Computed values

ωB97M-V//ωB97X-D3(BJ) predicts that the Cr(CO)3⁻ + CO⁺ ion-pair channel of gas-phase Cr(CO)4 under electron impact (remark: not checked against measurements; the double hybrid and the other functionals disagree; a ground state's spin is unsure) has a minimum energy thermochemically required for the reaction at 0 K of 14.36 eV.
optB88-vdW//rev-vdW-DF2 gives HCl* → Cl* + H* on Cl-precovered Rh(111) (4.0 Cl atoms/nm²) (lateral cell area: 1.01 nm²) (remark: not checked against measurements; an adsorbed state may be short-lived) a reaction energy for separately adsorbed reactants and products of -0.93 eV.
HSE06 gives a Si dangling bond with three Si back-bonds in the near-interface region of Si(001) covered by Al2O3 (d = 0.9 Å into Si, interface 1: upper Si(001)/Al2O3) (remark: one site in one model; this method failed its lab check) a +1/0 trap level above the silicon valence band edge of 0.05 eV, an E_CBM(Si) − ε(+1/0) of 1.08 eV, a +1/0 trap level above the valence band edge of amorphous Al2O3 of 2.24 eV, a (+1/0) charge transition level below the CBM of amorphous Al2O3 of 3.20 eV, a 0/-1 trap level above the silicon valence band edge of 0.59 eV and an E_CBM(Si) − ε(0/-1) of 0.54 eV.
LAK with a full core hole on r2SCAN geometries predicts that an O atom (neighbours Ga at 1.89 Å (which has 5 O), Ga at 2.05 Å (5 O), Ga at 2.07 Å (4 O), Ga at 2.16 Å (5 O); 3.45 Å from the defect) at an O vacancy (charge +2; the missing O was bonded to 3 Ga; nearest metals Ga at 2.4 Å, Ga at 2.5 Å, Ga at 2.6 Å, Ga at 3.5 Å and Ga at 3.5 Å) in a-Ga2O3 (remark: such values missed their lab check; a learned potential made the glass; includes a lasting rearrangement of the glass) has a shift in the O K-edge absorption threshold with respect to the same atom without the defect of -0.12 eV and an O K-edge XAS centroid shift vs. the same atom in the defect-free structure of -0.13 eV.
harmonic transition-state theory on RPBE//rev-vdW-DF2 predicts that the reaction SiClI2* → SiI2* + Cl* on Si-terminated NbSi2(10-12) has a log10(k_1/s⁻¹), forward step, T = 200 °C of 8.9, a log10(k_1/s⁻¹), forward step, T = 300 °C of 9.6 and a log10(k_1/s⁻¹), forward step, T = 400 °C of 10.0.
rev-vdW-DF2 predicts that cyclo[C(CC)CHCHCHCH]_ad → CHCHCHCHCCC_ad on the (110) surface of Mo (remark: this method missed its lab check) has an energy barrier for the surface reaction from the adsorbed initial state of 0.93 eV.
PBEsol on HSE06 geometries predicts that Y at the In position (YIn) in bixbyite indium(III) oxide (charge +1, spin 1/2, on the In site with 6 O at a mean 2.19 Å, about C2 symmetry, nucleus: In with 6 O at 2.15 to 2.18 Å, 2.15 Å from the atom with the most spin) has a C_Q(¹¹⁵In) of -86.1 MHz and a Voronoi atomic spin population ρ of -0.005 electrons.
DLPNO-CCSD(T)/CBS//B3LYP-D4 plus ωB97M-V/SMD solvation predicts that the aqueous cleavage of the Si-C bond of Si(OH)3-CH2OH (a cluster model of a low-k film, as made or after a plasma) by HF2⁻ (3 added explicit waters, c(etchant) = 1 mol/L, along the associative path) (remark: this method missed its lab check; the change with temperature is unreliable; B3LYP-D4 and ωB97M-V disagree, so the saddle may be misplaced) has a decadic logarithm of the Eyring–Polanyi rate per bond in s⁻¹ at 80 °C with etchant at 1 mol dm⁻³ of -8.6.
HSE06 on r2SCAN geometries predicts that an In atom (bonded to 6 O; 2.78 Å from the defect) at interstitial H (charge -1; as a hydroxyl; nearest metals In at 2.6 Å, In at 2.8 Å, Zn at 2.8 Å, In at 2.9 Å and Zn at 3.0 Å) in amorphous oxide with a metal composition of In:Ga:Zn = 4:2:3 (remark: such values missed their lab check, which had only other elements; a learned potential made the glass; it may ionize in a larger cell; metals trap two of the electrons, and in HSE06 such forms are almost never as stable as charge +1) has a C_Q(¹¹⁵In) of -186 MHz.
ωB97M-V/SMD//B3LYP-D4 gives the first intermediate of Si-N bond cleavage by H2SO4 in the silicon nitride cluster model Si(NH2)2F-NHSiH3 in water (3 further explicit waters, etchant at 1 mol/L, its parts already together, associative path; at this point: adduct) a Si(central)–N(leaving) Wiberg index of 0.82, an IAO partial charge of the central Si of 1.83 e, a leaving-nitrogen IAO charge of -1.18 e and a Wiberg bond order of the new Si–O bond of 0.42.
HSE06-D3(BJ)//r2SCAN+rVV10 gives the etch step (*Ge)2Ge(OH)2 + H2O(g) → (*Ge)Ge(OH)3 + *GeH (H2O breaking the Ge-Ge back bond; once the site has reacted with 1 H2O) on Si0.5Ge0.5(100)-(2×1), with one H on each dimer atom (1.22 nm² cell) (remark: r2SCAN+rVV10 missed its lab check on barriers; one random arrangement of the alloy) an energy barrier from the adsorbed state of 1.68 eV, a transition-state energy vs. reactants at infinite separation of 1.21 eV and a reverse barrier of 0.91 eV.
HSE06+D3(BJ)//r2SCAN+rVV10 predicts that a 4-atom Cu cluster on monolayer 1T-HfS2 (lowest form found, unreacted with the surface) (remark: the same calculation in r2SCAN+rVV10 missed its lab check; the program warned about an electronic state) has a binding energy per atom relative to isolated adatoms (positive = bound) of -0.10 eV, an E_bind per atom, free-atom reference (positive = stable) of 2.33 eV and an energy to split into supported clusters of 2 and 2 atoms of 0.76 eV.
r²SCAN predicts that H_i at the Si3N4/Al0.25Ga0.75N interface for both polarities of Al0.25Ga0.75N (1.2 Å into the Al0.25Ga0.75N from interface 1, the metal face, (0001), of Al0.25Ga0.75N against Si3N4, bonded to 1 N at charge +1, bonded to 2 Al + 1 Ga at charge -1, Fermi level at the VBM of Al0.25Ga0.75N, against H2 molecules) (remark: one site in one model; the H stays a proton, with its electrons on the stack's own atoms; not checked against measurements) has a formation energy of the defect with charge q = 0 of 2.63 eV.
harmonic transition-state theory on rev-vdW-DF2 predicts that the reaction dmap* → CH3N(CH3)CH2C(CH3)O* + H* on Ni/Si-terminated NiSi(010) (axes b < a < c) (dmap: 1-dimethylamino-2-propoxide) (remark: this method missed its lab check on barriers; the barrier may be too low, as DFT didn't follow the whole path) has a log10(k_1/s⁻¹), forward step, T = 200 °C of 3.2, a log10(k_1/s⁻¹), forward step, T = 300 °C of 4.9, a log10(k_1/s⁻¹), forward step, T = 400 °C of 6.1 and a log10(k_rev/s⁻¹) at 300 °C, per site at unit coverages of 1.9.
transition-state theory on r2SCAN+rVV10 gives the reaction WF5* + H2 → WHF4* + HF on methylated amorphous SiO2 (a model of SiOCH), with 2.8 Si-CH3 and 1.4 OH per nm², carrying the product of O-H* + WF6 → O-WF5* + HF (1.45 nm² cell, gas at 10 Pa) (remark: not checked against measurements; one patch of a glass that a learned potential made; the slab may have a lower form) a log10 of the site-normalised net rate (s⁻¹) at 150 °C, parallel reactions not considered of -18.4, a log10 of the site-normalised net rate (s⁻¹) at 250 °C, parallel reactions not considered of -14.5, a log10 of the site-normalised net rate (s⁻¹) at 350 °C, parallel reactions not considered of -11.8 and a log10 of the site-normalised net rate (s⁻¹) at 450 °C, parallel reactions not considered of -9.9.
HSE06-D3(BJ)//r2SCAN+rVV10 with a ωB97M-V cluster correction gives the reaction N-SiH2I* + H → N-SiHI* + H2 (hydrogen abstraction by a radical; following N-H* + SiH2I2 → N-SiH2I* + HI; the grafted Si is bonded to one NH of the surface) on (0001) surface of β-Si3N4 covered with NH2 (6.0 nm⁻²) and NH (6.0 nm⁻²) (lateral cell size 1.50 nm²) (remark: not checked against measurements; no other adsorption site was searched) a pre-reaction adsorption energy (negative = energetically favorable) of 0.05 eV.